Task: estimate the PBEsol result for TiRuIrAl [P4mm] (-1.5% uniaxial strain along [001]).
Answer: ΔE vs. the undeformed cell 3.829 meV per atom and uniaxial stress (tension positive) -5.570 GPa

Task: estimate the SevenNet-0 (machine-learned potential) result for skutterudite iridium triantimonide (uniaxially strained by -2.4% along [111], zero transverse strain).
Answer: ΔE vs. the undeformed cell 5.899 meV per atom and uniaxial stress (tension positive) -3.088 GPa